Computed values

When a random O atom in amorphous indium-zinc oxide (1:1 In:Zn) (defect-free) is calculated with r²SCAN with a full core hole (remark: such values missed their lab check; a learned potential made the glass), the centroid of the O K-edge absorption (over 528 to 548 eV, with 1 eV broadening, calibrated to ZnO's measured peak, mean over the 10 sites where it's bonded to 2 In and 2 Zn) is 538.45 eV, the centroid of the O K-edge absorption (over 528 to 548 eV, with 1 eV broadening, calibrated to ZnO's measured peak, mean over the 9 sites where it's bonded to 3 In and 1 Zn) is 538.22 eV, the centroid of the O K-edge absorption (over 528 to 548 eV, with 1 eV broadening, calibrated to ZnO's measured peak, mean over the 4 sites where it's bonded to 4 In) is 538.08 eV and the centroid of the O K-edge absorption (over 528 to 548 eV, with 1 eV broadening, calibrated to ZnO's measured peak, mean over the 4 sites where it's bonded to 1 In and 3 Zn) is 538.37 eV. We ran r²SCAN with a full core hole on a hydroxyl's O at interstitial H (charge +1) in amorphous indium-gallium oxide (1:1 In:Ga) (remark: such values missed their lab check; a learned potential made the glass; some sites include a lasting rearrangement of the glass) and found that its centroid of the O K-edge absorption (over 528 to 548 eV, with 1 eV broadening, calibrated to ZnO's measured peak, mean over the 3 sites where it's bonded to 2 In) is 539.36 eV, its centroid of the O K-edge absorption (over 528 to 548 eV, with 1 eV broadening, calibrated to ZnO's measured peak, mean over the 5 sites where it's bonded to 2 In and 1 Ga) is 539.62 eV, its centroid of the O K-edge absorption (over 528 to 548 eV, with 1 eV broadening, calibrated to ZnO's measured peak, mean over the 3 sites where it's bonded to 3 In) is 539.02 eV, its centroid of the O K-edge absorption (over 528 to 548 eV, with 1 eV broadening, calibrated to ZnO's measured peak, mean over the 4 sites where it's bonded to 1 In and 1 Ga) is 539.68 eV, its shift of the onset of the O K-edge absorption (relative to the same atom without the defect, mean over 16 sites) is 1.89 eV and its shift of the onset of the O K-edge absorption (relative to the same atom without the defect, lowest of 16 sites) is 1.13 eV. When the O atom (of those within 4 Å) whose 1s level changes most at an O vacancy (charge +2) in amorphous In-Ga-Zn oxide (In:Ga:Zn = 1:1:4) is calculated with r²SCAN with half a core hole (remark: such values missed their lab check; a learned potential made the glass; some sites include a lasting rearrangement of the glass), the centroid of the O K-edge absorption (over 528 to 548 eV, with 1 eV broadening, calibrated to ZnO's measured peak, mean over 16 sites) is 538.65 eV, the centroid of the O K-edge absorption (over 528 to 548 eV, with 1 eV broadening, calibrated to ZnO's measured peak, lowest of 16 sites) is 537.80 eV, the centroid of the O K-edge absorption (over 528 to 548 eV, with 1 eV broadening, calibrated to ZnO's measured peak, highest of 16 sites) is 539.13 eV, the scatter (1σ) of the centroid of the O K-edge absorption (over 16 sites) is 0.32 eV, the centroid of the O K-edge absorption (over 528 to 548 eV, with 1 eV broadening, calibrated to ZnO's measured peak, mean over the 4 sites where it's bonded to 1 In, 1 Ga and 1 Zn) is 538.70 eV and the centroid of the O K-edge absorption (over 528 to 548 eV, with 1 eV broadening, calibrated to ZnO's measured peak, mean over the 3 sites where it's bonded to 4 Zn) is 538.72 eV. When a random O atom in Ga2O3 with an amorphous structure (defect-free) is calculated with r²SCAN with a full core hole (remark: such values missed their lab check; a learned potential made the glass), the centroid of the O K-edge absorption (over 528 to 548 eV, with 1 eV broadening, calibrated to ZnO's measured peak, mean over 32 sites) is 538.95 eV, the centroid of the O K-edge absorption (over 528 to 548 eV, with 1 eV broadening, calibrated to ZnO's measured peak, lowest of 32 sites) is 538.45 eV, the centroid of the O K-edge absorption (over 528 to 548 eV, with 1 eV broadening, calibrated to ZnO's measured peak, highest of 32 sites) is 539.24 eV, the scatter (1σ) of the centroid of the O K-edge absorption (over 32 sites) is 0.19 eV, the centroid of the O K-edge absorption (over 528 to 548 eV, with 1 eV broadening, calibrated to ZnO's measured peak, mean over the 28 sites where it's bonded to 3 Ga) is 538.95 eV and the centroid of the O K-edge absorption (over 528 to 548 eV, with 1 eV broadening, calibrated to ZnO's measured peak, mean over the 4 sites where it's bonded to 4 Ga) is 538.90 eV. We ran r²SCAN with half a core hole on the O atom (of those within 4 Å) whose 1s level changes most at an O vacancy (charge +2) in In2O3 with an amorphous structure (remark: such values missed their lab check; a learned potential made the glass; some sites aren't minima in HSE06; some sites include a lasting rearrangement of the glass) and found that its centroid of the O K-edge absorption (over 528 to 548 eV, with 1 eV broadening, calibrated to ZnO's measured peak, mean over 16 sites) is 538.19 eV, its centroid of the O K-edge absorption (over 528 to 548 eV, with 1 eV broadening, calibrated to ZnO's measured peak, lowest of 16 sites) is 537.69 eV, its centroid of the O K-edge absorption (over 528 to 548 eV, with 1 eV broadening, calibrated to ZnO's measured peak, highest of 16 sites) is 538.63 eV, its scatter (1σ) of the centroid of the O K-edge absorption (over 16 sites) is 0.22 eV, its centroid of the O K-edge absorption (over 528 to 548 eV, with 1 eV broadening, calibrated to ZnO's measured peak, mean over the 9 sites where it's bonded to 3 In) is 538.26 eV and its centroid of the O K-edge absorption (over 528 to 548 eV, with 1 eV broadening, calibrated to ZnO's measured peak, mean over the 7 sites where it's bonded to 4 In) is 538.10 eV. We ran r²SCAN with half a core hole on the O atom (of those within 4 Å) whose 1s level changes most at an O vacancy (charge +2) in amorphous indium-zinc oxide (1:3 In:Zn) (remark: such values missed their lab check; a learned potential made the glass; some sites include a lasting rearrangement of the glass) and found that its centroid of the O K-edge absorption (over 528 to 548 eV, with 1 eV broadening, calibrated to ZnO's measured peak, mean over the 6 sites where it's bonded to 1 In and 3 Zn) is 538.69 eV, its centroid of the O K-edge absorption (over 528 to 548 eV, with 1 eV broadening, calibrated to ZnO's measured peak, mean over the 3 sites where it's bonded to 4 Zn) is 538.67 eV, its shift of the onset of the O K-edge absorption (relative to the same atom without the defect, mean over 16 sites) is -0.27 eV, its shift of the onset of the O K-edge absorption (relative to the same atom without the defect, lowest of 16 sites) is -1.07 eV, its shift of the onset of the O K-edge absorption (relative to the same atom without the defect, highest of 16 sites) is 0.53 eV and its scatter (1σ) of the shift of the onset of the O K-edge absorption (over 16 sites) is 0.43 eV. We ran r²SCAN with half a core hole on a random O atom in InGaZnO4 with an amorphous structure (defect-free) (remark: such values missed their lab check; a learned potential made the glass) and found that its centroid of the O K-edge absorption (over 528 to 548 eV, with 1 eV broadening, calibrated to ZnO's measured peak, mean over the 6 sites where it's bonded to 2 In, 1 Ga and 1 Zn) is 538.82 eV, its centroid of the O K-edge absorption (over 528 to 548 eV, with 1 eV broadening, calibrated to ZnO's measured peak, mean over the 3 sites where it's bonded to 2 In and 2 Zn) is 538.68 eV, its centroid of the O K-edge absorption (over 528 to 548 eV, with 1 eV broadening, calibrated to ZnO's measured peak, mean over the 3 sites where it's bonded to 3 In and 1 Ga) is 538.87 eV, its centroid of the O K-edge absorption (over 528 to 548 eV, with 1 eV broadening, calibrated to ZnO's measured peak, mean over the 5 sites where it's bonded to 3 In and 1 Zn) is 538.55 eV, its centroid of the O K-edge absorption (over 528 to 548 eV, with 1 eV broadening, calibrated to ZnO's measured peak, mean over the 5 sites where it's bonded to 1 In and 2 Ga) is 539.00 eV and its centroid of the O K-edge absorption (over 528 to 548 eV, with 1 eV broadening, calibrated to ZnO's measured peak, mean over the 3 sites where it's bonded to 1 In, 2 Ga and 1 Zn) is 538.93 eV. When the O atom (of those within 4 Å) whose 1s level changes most at an O vacancy (charge +2) in amorphous multicomponent oxide with In, Ga and Zn cations in a mole ratio of 3:1:1 is calculated with r²SCAN with half a core hole (remark: such values missed their lab check; a learned potential made the glass; some sites aren't minima in HSE06; some sites include a lasting rearrangement of the glass), the centroid of the O K-edge absorption (over 528 to 548 eV, with 1 eV broadening, calibrated to ZnO's measured peak, mean over 16 sites) is 538.57 eV, the centroid of the O K-edge absorption (over 528 to 548 eV, with 1 eV broadening, calibrated to ZnO's measured peak, lowest of 16 sites) is 537.78 eV, the centroid of the O K-edge absorption (over 528 to 548 eV, with 1 eV broadening, calibrated to ZnO's measured peak, highest of 16 sites) is 539.11 eV, the scatter (1σ) of the centroid of the O K-edge absorption (over 16 sites) is 0.34 eV, the centroid of the O K-edge absorption (over 528 to 548 eV, with 1 eV broadening, calibrated to ZnO's measured peak, mean over the 3 sites where it's bonded to 2 In and 1 Ga) is 538.41 eV and the centroid of the O K-edge absorption (over 528 to 548 eV, with 1 eV broadening, calibrated to ZnO's measured peak, mean over the 3 sites where it's bonded to 3 In) is 538.15 eV. When a random O atom in amorphous multicomponent oxide with In, Ga and Zn cations in a mole ratio of 5:1:3 (defect-free) is calculated with LAK with a full core hole on r²SCAN geometries (remark: such values missed their lab check; a learned potential made the glass), the centroid of the O K-edge absorption (over 528 to 548 eV, with 1 eV broadening, calibrated to ZnO's measured peak, highest of 32 sites) is 538.84 eV, the scatter (1σ) of the centroid of the O K-edge absorption (over 32 sites) is 0.23 eV, the centroid of the O K-edge absorption (over 528 to 548 eV, with 1 eV broadening, calibrated to ZnO's measured peak, mean over the 3 sites where it's bonded to 2 In and 1 Ga) is 538.45 eV, the centroid of the O K-edge absorption (over 528 to 548 eV, with 1 eV broadening, calibrated to ZnO's measured peak, mean over the 3 sites where it's bonded to 2 In, 1 Ga and 1 Zn) is 538.35 eV, the centroid of the O K-edge absorption (over 528 to 548 eV, with 1 eV broadening, calibrated to ZnO's measured peak, mean over the 3 sites where it's bonded to 2 In and 1 Zn) is 538.22 eV and the centroid of the O K-edge absorption (over 528 to 548 eV, with 1 eV broadening, calibrated to ZnO's measured peak, mean over the 7 sites where it's bonded to 2 In and 2 Zn) is 538.40 eV. We ran r²SCAN with half a core hole on the O atom (of those within 4 Å) whose 1s level changes most at an O vacancy (charge +2) in amorphous multicomponent oxide with In, Ga and Zn cations in a mole ratio of 10:1:1 (remark: such values missed their lab check; a learned potential made the glass; some sites aren't minima in HSE06; some sites include a lasting rearrangement of the glass) and found that its centroid of the O K-edge absorption (over 528 to 548 eV, with 1 eV broadening, calibrated to ZnO's measured peak, mean over 16 sites) is 538.26 eV, its centroid of the O K-edge absorption (over 528 to 548 eV, with 1 eV broadening, calibrated to ZnO's measured peak, lowest of 16 sites) is 537.77 eV, its centroid of the O K-edge absorption (over 528 to 548 eV, with 1 eV broadening, calibrated to ZnO's measured peak, highest of 16 sites) is 538.69 eV, its scatter (1σ) of the centroid of the O K-edge absorption (over 16 sites) is 0.31 eV, its centroid of the O K-edge absorption (over 528 to 548 eV, with 1 eV broadening, calibrated to ZnO's measured peak, mean over the 3 sites where it's bonded to 3 In and 1 Zn) is 537.93 eV and its centroid of the O K-edge absorption (over 528 to 548 eV, with 1 eV broadening, calibrated to ZnO's measured peak, mean over the 6 sites where it's bonded to 4 In) is 538.17 eV. We ran r²SCAN with half a core hole on a random O atom in amorphous multicomponent oxide with In, Ga and Zn cations in a mole ratio of 1:2:1 (defect-free) (remark: such values missed their lab check; a learned potential made the glass) and found that its centroid of the O K-edge absorption (over 528 to 548 eV, with 1 eV broadening, calibrated to ZnO's measured peak, mean over the 3 sites where it's bonded to 1 In, 2 Ga and 1 Zn) is 539.19 eV and its centroid of the O K-edge absorption (over 528 to 548 eV, with 1 eV broadening, calibrated to ZnO's measured peak, mean over the 3 sites where it's bonded to 1 In, 1 Ga and 1 Zn) is 538.96 eV. When a hydroxyl's O at interstitial H (charge +1) in amorphous multicomponent oxide with In, Ga and Zn cations in a mole ratio of 5:1:6 is calculated with r²SCAN with a full core hole (remark: such values missed their lab check; a learned potential made the glass; some sites include a lasting rearrangement of the glass), the centroid of the O K-edge absorption (over 528 to 548 eV, with 1 eV broadening, calibrated to ZnO's measured peak, mean over 16 sites) is 539.23 eV, the centroid of the O K-edge absorption (over 528 to 548 eV, with 1 eV broadening, calibrated to ZnO's measured peak, lowest of 16 sites) is 538.77 eV, the centroid of the O K-edge absorption (over 528 to 548 eV, with 1 eV broadening, calibrated to ZnO's measured peak, highest of 16 sites) is 539.49 eV, the scatter (1σ) of the centroid of the O K-edge absorption (over 16 sites) is 0.21 eV, the centroid of the O K-edge absorption (over 528 to 548 eV, with 1 eV broadening, calibrated to ZnO's measured peak, mean over the 8 sites where it's bonded to 2 In and 1 Zn) is 539.16 eV and the centroid of the O K-edge absorption (over 528 to 548 eV, with 1 eV broadening, calibrated to ZnO's measured peak, mean over the 5 sites where it's bonded to 1 In and 2 Zn) is 539.33 eV. When the O atom (of those within 4 Å) whose 1s level changes most at an O vacancy (charge 0) in amorphous multicomponent oxide with In, Ga and Zn cations in a mole ratio of 2:1:2 is calculated with LAK with a full core hole on r²SCAN geometries (remark: such values missed their lab check; a learned potential made the glass; some sites may ionize in a larger cell), the centroid of the O K-edge absorption (over 528 to 548 eV, with 1 eV broadening, calibrated to ZnO's measured peak, mean over 16 sites) is 538.54 eV, the centroid of the O K-edge absorption (over 528 to 548 eV, with 1 eV broadening, calibrated to ZnO's measured peak, lowest of 16 sites) is 538.08 eV, the centroid of the O K-edge absorption (over 528 to 548 eV, with 1 eV broadening, calibrated to ZnO's measured peak, highest of 16 sites) is 539.14 eV, the scatter (1σ) of the centroid of the O K-edge absorption (over 16 sites) is 0.29 eV, the centroid of the O K-edge absorption (over 528 to 548 eV, with 1 eV broadening, calibrated to ZnO's measured peak, mean over the 4 sites where it's bonded to 2 Ga and 1 Zn) is 538.69 eV and the centroid of the O K-edge absorption (over 528 to 548 eV, with 1 eV broadening, calibrated to ZnO's measured peak, mean over the 4 sites where it's bonded to 2 In and 2 Zn) is 538.45 eV. When a hydroxyl's O at interstitial H (charge +1) in amorphous multicomponent oxide with In, Ga and Zn cations in a mole ratio of 2:2:1 is calculated with LAK with a full core hole on r²SCAN geometries (remark: such values missed their lab check; a learned potential made the glass; some sites include a lasting rearrangement of the glass), the centroid of the O K-edge absorption (over 528 to 548 eV, with 1 eV broadening, calibrated to ZnO's measured peak, mean over 16 sites) is 539.42 eV, the centroid of the O K-edge absorption (over 528 to 548 eV, with 1 eV broadening, calibrated to ZnO's measured peak, lowest of 16 sites) is 538.94 eV, the centroid of the O K-edge absorption (over 528 to 548 eV, with 1 eV broadening, calibrated to ZnO's measured peak, highest of 16 sites) is 540.22 eV, the scatter (1σ) of the centroid of the O K-edge absorption (over 16 sites) is 0.35 eV, the centroid of the O K-edge absorption (over 528 to 548 eV, with 1 eV broadening, calibrated to ZnO's measured peak, mean over the 3 sites where it's bonded to 1 Ga and 1 Zn) is 539.42 eV and the centroid of the O K-edge absorption (over 528 to 548 eV, with 1 eV broadening, calibrated to ZnO's measured peak, mean over the 3 sites where it's bonded to 1 In and 1 Ga) is 539.80 eV.